an O vacancy with added NH near the interface of amorphous Al2O3 on ZnO(11-20), 0.5 Å into the amorphous Al2O3 from interface 1; r2SCAN (remark: one site in one model; shallow levels aren't counted; its depth differs with its charge); stable charge with the Fermi level at the VBM of ZnO 2 e; stable charge with the Fermi level at the CBM of ZnO 0.00 e